Computed values

freestanding (001)-oriented HfO2 thin film 6 cation layers thick, cut from the ferroelectric orthorhombic Pca2_1 phase, polar axis c, 1×2 cell, with 2 × (OH⁻ added on the positive face and H⁺ added on the negative face), doped with 1 Ce for Hf per 52 Å² cell, dopants in the middle layers; PBEsol on r²SCAN+rVV10 geometries (remark: not checked against measurements; includes a lasting rearrangement of the host); solution energy (taking up fluorite CeO2 and giving off monoclinic HfO2): 0.457 eV per Ce